Computed values

a shorted capacitor of wurtzite GaN (0001) between Al(111) electrodes, 8 cation planes thick, fcc Al strained to fit the film, single domain by self-consistent HSE06 on r2SCAN+rVV10 geometries (remark: not checked against measurements; an electrode reconstructed; an interface reacted; sensitive to the k-mesh; a hybrid is unreliable in the metal) => out-of-plane E-field in the film (negative if depolarizing) 1.2 MV/cm
the gas-phase reaction ScMe3 + NH3 → ScMe2(NH2) + CH4 by transition-state theory on ωB97M-V//PBE0-D3(BJ) (remark: not checked against measurements; the reactants first form a complex; the barrier from the reactants' complex may be much higher) => log10 of the pseudo-first-order rate constant in s⁻¹ at 100 Pa of co-reactant and 400 °C 6.3
SiCl₃CH₃_ads → SiCl₂CH₃_ads + Cl_ads step on the Ru/Si-terminated surface of CsCl-type RuSi(110) by optB88-vdW//rev-vdW-DF2 (remark: the same calculation in rev-vdW-DF2 missed its lab check; DFT didn't follow the whole path) => Ea from the adsorbed reactant 0.71 eV, apparent activation barrier, referenced to the gas-phase reactant 0.18 eV
isolated system of one neutral copper atom and one neutral iodine atom, lowest electronic state found, relative to the separate atoms by scalar-relativistic r2SCAN (remark: not checked against measurements) => pair potential V(r) at r = 0.3 Å 9356.6 eV, pair potential V(r) at r = 0.35 Å 6286.0 eV, pair potential V(r) at r = 0.4 Å 4419.9 eV, pair potential V(r) at r = 0.45 Å 3138.6 eV, pair potential V(r) at r = 0.5 Å 2235.4 eV, pair potential V(r) at r = 0.6 Å 1216.9 eV
CH₃CCH₂* dissociation to CH₂CCH₂* + H* on Ni-terminated δ-Ni₂Si(100) (cell axes ordered b < a < c) by optB88-vdW//rev-vdW-DF2 (remark: not checked against measurements) => ΔEr (each adsorbed species calculated separately) 0.49 eV
surface-bound CH₃NCH on silicon-terminated C54-TiSi₂(111) by RPBE//rev-vdW-DF2 (remark: the same calculation in rev-vdW-DF2 missed its lab check) => formation energy relative to CH₄(g), NH₃(g) and H₂(g) 2.93 eV
4H-SiC (No. 186), interstitial Fe, 4H polytype, neutral, 2 unpaired electrons by PBEsol (partly with r2SCAN force constants) + T-matrix (remark: not checked against measurements; leaves out scattering by the defect's spin or reorientation; from a small supercell, whose images affect the defect strongly; rough, as its distortion may be an artifact of one k-point) => frequency of resonant phonon scattering 3.1 THz
FSG (SiOF) with 7 at.% F (modeled as Si₃₆F₈O₆₈), one Kr atom, at one cell's bottleneck, in a ring of 11 Si and 11 O atoms, centred 2.11 Å from the nearest atom of the undisturbed glass, closest contact Kr to O 2.88 Å by r2SCAN+rVV10 (remark: not checked against measurements; the glass is a bond-switching model) => ETS − E_gas for permeation (TS: highest point of the easiest path through the glass, gas: free-gas reference state) 0.92 eV, percolation barrier for diffusion through the glass, measured from the deepest site 1.20 eV, ZPVE contribution to the permeation energy barrier 0.01 eV